Computed values

Crystal	System	Theory	Remark	Result
clean copper (111) surface	Co(CO)3(NO) adsorbed on a full inhibitor layer of butanethiol (bound by BuSH → C4H9S* + ½ H2; 6.1 per nm²), surface cell area 1.48 nm²	transition-state theory on optB88-vdW//r2SCAN+rVV10	not checked against measurements; with estimated vibrations	log10 of the rate constant of molecular desorption in s⁻¹ (150 °C) 12.8
clean tungsten (110) surface	reaction SiH3(NiPr2) → SiH2(NiPr2)* + H* (SiH3(NiPr2) = (diisopropylamino)silane) at a full inhibitor layer of butanethiol (bound by BuSH → C4H9S* + ½ H2; 6.1 per nm²), less one molecule per cell,, surface cell area 1.48 nm²	rev-vdW-DF2//r2SCAN+rVV10	not checked against measurements; the reference layer relaxed to a lower form; the top may be a constrained point on the way into the layer	transition-state energy (relative to the separated reactants) 0.81 eV
monoclinic HfO2(001) after amination to coverages of 3.8 nm⁻² bridging NH2 and 3.8 nm⁻² bridging OH	reaction O-H* + MoOCl4 → O-MoOCl3* + HCl, surface cell area 1.06 nm²	optB88-vdW//r2SCAN+rVV10	r2SCAN+rVV10 missed its lab check on barriers; a higher saddle may lie on the way; an unconfirmed saddle; the slab has a lower form	activation barrier (from the adsorbed state) 0.18 eV; transition-state energy (relative to the separated reactants) -0.97 eV
H-terminated Ru(0001) with one H atom in every fcc hollow	reaction MoOCl4 → MoOCl3* + Cl*, surface cell area 1.01 nm²	optB88-vdW//r2SCAN+rVV10	r2SCAN+rVV10 missed its lab check on barriers; crowded by its periodic images; the adsorbed molecule is an ion; the saddle may be that of another motion	activation barrier (from the adsorbed state) 0.85 eV
methylated amorphous SiO2 (a model of SiOCH), with 2.8 Si-CH3 and 1.4 OH per nm², carrying the product of O-H* + Ru(dmpd)2 → O-Ru(dmpd)* + Hdmpd	reaction Ru(dmpd)* + H2 → RuH(dmpd)* + H* (with that H on an atom that held the fragment), in-plane cell area 1.45 nm², pressure of the gas 10 Pa	transition-state theory on HSE06-D3(BJ)//r2SCAN+rVV10	not checked against measurements; one patch of a glass that a learned potential made; the precursor's own reaction is doubtful; the slab may have a lower form	log10 of the rate constant of the reaction from the adsorbed state in s⁻¹ (250 °C) 4.0
bare TiN(100) surface	bis(ethylcyclopentadienyl)ruthenium adsorbed on a full inhibitor layer of butanoic acid (bound by nPrCOOH → C4H7O2* + ½ H2; 5.6 per nm²), less one molecule per cell,, surface cell area 1.78 nm²	transition-state theory on rev-vdW-DF2//r2SCAN+rVV10	not checked against measurements; with estimated vibrations	log10 of the rate constant of molecular desorption in s⁻¹ (150 °C) 12.1